Simulation summary

According to r2SCAN+rVV10, the P21/c monoclinic phase of Hf0.5Zr0.5O2 with Pr dopants at 18.8% of cation sites and charge-neutralizing O vacancies at 4.69% of sites (stress-free, Hf13Zr13Pr6O61 SQS supercell, one configuration) (remark: the monoclinic phase is strongly distorted) has an effective coordination number of Pr of 6.8, a mean bond length of Pr of 2.387 Å, an effective coordination number of Hf of 6.4, a mean bond length of Hf of 2.123 Å, an effective coordination number of Zr of 6.2 and a mean bond length of Zr of 2.127 Å.
At the rev-vdW-DF2 level, the reaction Pt(CH3)3(Cp)* + O* → Pt(CH3)3* + cyclo[CH(O)CHCHCHCH]* on Pt(111) (remark: this method puts whole depositions too far uphill) shows a reaction energy (each species adsorbed separately) of -2.23 eV.
According to rev-vdW-DF2, an ordered monolayer of the amine C8H19N (R-NH2 → RNH2*, R = octyl) on rutile GeO2, clean (110) surface (4.2 molecules/nm², 3 per cell) (remark: sensitive to the slab's thickness; not every molecule is bonded to the surface) has a number of gauche bonds in the tails of 0 per cell, a mean number of bonds to the surface of 0.67 per molecule and a mean bond length from the molecule's N to the surface's Ge of 2.08 Å.
According to r2SCAN+rVV10, the etch step XeF2(g) → 2 F (each on 1 Ge) + Xe (near the surface, with no covalent bond to it) (XeF2 breaking its Xe-F bond) on bare Ge(111), with adatoms and rest atoms (2×2) (cell area 1.66 nm²) (remark: its k-points omit Γ, so the gap may be too wide) has a calculated gap of the thin slab with its surface states (before the step) of 0.59 eV and a calculated gap of the thin slab with its surface states (with the products adsorbed) of 0.39 eV.
At the HSE06-D3(BJ)//r2SCAN+rVV10 level, the reaction In-O-H* + GaMe3 → In-O-GaMe2* + CH4 (next cycle's ligand exchange; following O-H* + InMe3 → O-InMe2* + CH4 and then O-InMe2* + H2O → O-InMe(OH)* + CH4 and then O-InMe(OH)* + H2O → O-In(OH)2* + CH4; the grafted In is bonded to one O and one OH of the surface) on α-cristobalite SiO2(101) with a single-silanol surface concentration of 4.9 × 10¹⁴ cm⁻² (cell area 1.63 nm²) (remark: r2SCAN+rVV10 missed its lab check on barriers; a barrierless path may exist; a higher saddle may lie on the way; the saddle covers only a later part of the step; the starting surface has a lower form) shows an activation barrier (from the start of the path) of 1.75 eV and a transition-state energy (relative to the separated reactants) of -0.28 eV.
At the r2SCAN+rVV10 level, the band of the antisymmetric C-H stretch of CH3 bonded to C (4 modes per cell) at the reacting site before the step ZnEt* → Zn* + Et* (earlier: ZnEt2 dissociates at its bond to Et) on clean Ir(111) (1.0 nm² surface cell) shows a mean length of the stretching bonds of 1.097 Å.
At the r2SCAN-D4/SMD//B3LYP-D4 level, H3PO4-mediated Si–N bond cleavage in the Si(NH2)3-NH2 cluster model of SiN_x in water (6 added explicit waters, c(etchant) = 1 mol/L, along the associative path) (remark: this method missed its lab check; the change with temperature is unreliable; ωB97M-V's Si-N barriers are far below those from measured etch rates) shows a log10 of the Eyring rate per bond in s⁻¹ (80 °C, 1 mol/L of etchant) of 6.2 and a log10 of the Eyring rate per bond in s⁻¹ (160 °C, 1 mol/L of etchant) of 7.8.
At the r2SCAN meta-GGA level, the O2 interstitial in amorphous Ga-Zn oxide with a cation ratio of Ga:Zn = 1:1 (charge 0, as a triplet O2 molecule, with O bonded to Zn at 2.36 Å, and O bonded to no metal) (remark: a learned potential made the glass) shows a O-O bond length of 1.215 Å, a highest harmonic wavenumber of the defect's atoms, with the host held of 1507 cm-1 and a mean Bader charge of that O of -0.07 e.